Computed values

binary-encounter-Bethe (BEB) theory on G0W0 levels//ωB97X-D3(BJ) run on gaseous AlMe2F, name: fluorodimethylaluminium (remark: not checked against measurements) finished: electron energy at the peak of the ionisation cross section = 77 eV
r2SCAN on HSE06 geometries run on c-Si, substitutional Zn next to substitutional Se (Zn_Si–Se_Si), charge +1, spin 1/2, about Cs symmetry, nucleus: Si with 4 Si at 2.35 to 2.37 Å, 2.35 Å from the atom with the most spin, mean of 2 alike (remark: probably depends on the cell's size) finished: spin density integrated over the atom's Voronoi cell = 0.031 electrons
HSE06 run on zincblende SiC, vacancy-assisted diffusion of substitutional Te on Si sites, path: the lowest for long-range travel, charge 0 (remark: depends on the cell's size; not checked against measurements) finished: E_m = 5.55 eV, pressure derivative of the migration barrier, dE_m/dP = 12.4 Å³, minimum ∂E_m/∂ε_biax over orientations, (001) plane, tensile strain positive = -376 meV/%, biaxial strain sensitivity of the activation energy for migration, (001) plane, tension positive, signed maximum over orientations = -34 meV/%, min. dE_m/dε over orientations (uniaxial stress ∥ [110], tensile ε > 0) = -204 meV/%, largest (most positive) strain coefficient of the migration energy among orientations, under uniaxial tension along [110] = 48 meV/%
ωB97M-V//ωB97X-D3(BJ) run on the gas-phase dissociation MoF5(SMe)⁺ → MoF5 + SMe⁺ (rearranged) (remark: not checked against measurements; far from the other functionals; the ion is at best metastable) finished: dissociation energy D_0 = -0.58 eV